Simulation summary

At the rev-vdW-DF2 level, the transition state for diffusion of C into the Al/Ni-terminated NiAl(110) surface (1.4 C atoms/nm², between its most stable site on the surface and that up to 2.15 Å deep) shows a Δr_max (host atoms) of 0.66 angstrom and an energy penalty for host lattice deformation of 1.17 eV.
At the rev-vdW-DF2 level, atomic nitrogen incorporated interstitially just below the (110)-oriented Mo surface (10.7 N/nm² adlayer (6 per cell), weakest-bound atom placed in its most stable position 2.15 to 4.3 Å beneath the surface, all others adsorbed) (remark: a whole plane shifted sideways, so it may depend on the slab's size) shows a largest shift in a host atom's position caused by all nitrogen atoms in the cell of 0.92 angstrom and a host-lattice strain energy per cell due to all N atoms of 4.15 eV.
According to rev-vdW-DF2, subsurface oxygen occupying an interstitial position in Si-terminated CoSi2(111) (10.1 O/nm² adlayer (5 per cell), weakest-bound atom placed in its most stable position 2.58 to 5.16 Å beneath the surface, all others adsorbed) (remark: the layer reconstructs the surface, and other reconstructions may be lower; metastable, as a structure with a displaced host atom lies lower) has a largest shift in a host atom's position caused by all oxygen atoms in the cell of 2.29 angstrom and a host-lattice strain energy per cell due to all O atoms of 4.95 eV.
According to rev-vdW-DF2, the transition state of nitrogen in-diffusion at the silicon-terminated TaSi2(10-12) surface (N areal density 1.0 × 10¹⁴ cm⁻², lowest-energy subsurface site no deeper than 2.15 Å ↔ lowest-energy site at 2.15–4.3 Å depth) (remark: the saddle leads to a state with a displaced host atom) has a Δr_max (host atoms) of 2.26 angstrom and an energy penalty for host lattice deformation of 3.64 eV.
At the rev-vdW-DF2 level, the transition state of carbon in-diffusion at the aluminum-terminated RuAl(100) surface (C areal density 1.4 × 10¹⁴ cm⁻², lowest-energy subsurface site no deeper than 2.15 Å ↔ lowest-energy site at 2.15–4.3 Å depth) shows a Δr_max (host atoms) of 0.90 angstrom and an energy penalty for host lattice deformation of 2.51 eV.
According to rev-vdW-DF2, interstitially dissolved oxygen just under the stepped (10-15) face of ruthenium (O coverage of 1.0 atoms/nm², most favorable site at most 2.15 Å beneath the surface) has a Δr_max (host atoms) of 0.50 angstrom and an energy penalty for host lattice deformation of 1.93 eV.
At the rev-vdW-DF2 level, the TS geometry for migration of atomic nitrogen into Rh(111) (the most weakly bound atom of an adsorbed layer of 10.6 N atoms/nm² (6 per cell), with the others left on the surface, between its most stable site up to 2.15 Å deep and that 2.15 to 4.3 Å deep) shows a largest shift in a host atom's position caused by all nitrogen atoms in the cell of 0.95 angstrom and a host-lattice strain energy per cell due to all N atoms of 4.25 eV.
According to rev-vdW-DF2, interstitial H in the subsurface of Al/Ir-terminated IrAl(110) (9.8 H/nm² adlayer (5 per cell), weakest-bound atom placed in its most stable position 2.15 to 4.3 Å beneath the surface, all others adsorbed) has a largest shift in a host atom's position caused by all hydrogen atoms in the cell of 0.15 angstrom and a host-lattice strain energy per cell due to all H atoms of 0.49 eV.